DFT results

| Crystal | Symmetry | System | Method | Remark | Result |
|---|---|---|---|---|---|
| ScTaMgAs | Pmmn | - | DFT-r2SCAN | - | mass density 6.526 g/cm³; nearest-neighbor distance averaged over all atoms 2.631 Å; length of lattice vector a 3.398 Å; b 5.417 Å; lattice constant c 8.989 Å; ⟨d⟩ from the Mg site to its 6 NNs 3.003 Å |
| ScBi2GaO6 | R-3 | - | DFT-HSE06 | - | calculated lowest direct bandgap 4.018 eV |
| Li6CdCl8 | Fm-3m | - | DFT-PBEsol | doubtful: it includes the strain energy of another functional's geometry | formation energy from the elements -1.71 eV atom⁻¹ |
| MoZrTiS6 | - | 2D sheet | DFT-PBE | - | formation energy from the elements -1.10 eV atom⁻¹ |
| Zn4S3O | Cm | +1.2% biaxial strain parallel to (010) | PET-OMAD-S (machine-learned potential) | - | E(ε) − E(0) 2.349 meV per atom; ⟨σ∥⟩ (tension positive) 1.810 GPa |
| ZrMoN2 | P-3m1 | - | WC | doubtful | density of electronic states g(E) within roughly 0.2 eV on either side of the Fermi level 0.322 states/eV per atom |
| ZnBi2SnO6 | R3 | uniaxial strain ε = +1.5% along [11-20] | MACE-MPA-0 (machine-learned potential) | - | E(ε) − E(0) -0.202 meV per atom; σ_uniaxial (tensile > 0) 0.008 GPa |
| Sn2SiGeO8 | Pmmm | - | DFT-r2SCAN | - | average volume per atom 10.4 Å³ per atom |
| HfTiO4 (hafnium titanate) | P-4m2 | - | GW (G0W0@PBE) | - | calculated lowest direct bandgap 3.979 eV |
| Mg6AlSn | P-6m2 | +2.25% biaxial (11-20) strain at constant perpendicular cell length | DFT (LDA) | - | calculated energy band gap 0.00 eV |
| TiPb2S6 | P-3m1 | +0.75% biaxial strain parallel to (0001) | PBE+D3(BJ) | - | E(ε) − E(0) 0.931 meV per atom; ⟨σ∥⟩ (tension positive) 0.913 GPa |
| Cd2SnZnO4 | Pm | +2.4% biaxial strain in the (001) plane | r²SCAN+D3(BJ) | doubtful: the gap is so narrow that the bands may be crossed or inverted | calculated lowest direct bandgap 0.980 eV |